Nb10Si6C (P-31m) was studied in r2SCAN meta-GGA, where its interband ε2 at 3 eV equals 16 and its interband ε2 at 5 eV equals 13.
GaPtScSi (C2/m) was studied in r2SCAN meta-GGA, where its interband ε2 at 0.5 eV equals 24, its interband ε2 at 0.75 eV equals 24, its interband ε2 at 1 eV equals 21, its interband ε2 at 1.25 eV equals 25, its interband ε2 at 1.5 eV equals 26 and its interband ε2 at 2 eV equals 24.